Simulation summary

hybrid DFT (HSE06) run on Ca2CuO2Br (R-3m) finished: theoretical minimum vertical gap between the valence and conduction bands = 4.26 eV, theoretical band gap with SOC = 4.18 eV, volumetric mass density = 3.69 g/cc, signed distance to the hull of all other phases (positive above) = -16 meV per atom
hybrid DFT (HSE06) run on monoclinic V₃ScO₉ (C2/c) finished: theoretical minimum vertical gap between the valence and conduction bands = 4.15 eV
hybrid DFT (HSE06) run on orthorhombic BiRaLiTe₃ (Cmcm) finished: theoretical minimum vertical gap between the valence and conduction bands = 1.73 eV, theoretical band gap with SOC = 0.69 eV
hybrid DFT (HSE06) run on orthorhombic AgB₃O₅ (P2₁2₁2) finished: theoretical minimum vertical gap between the valence and conduction bands = 4.80 eV, theoretical band gap with SOC = 4.71 eV, volumetric mass density = 4.01 g/cc, signed distance to the hull of all other phases (positive above) = 33 meV per atom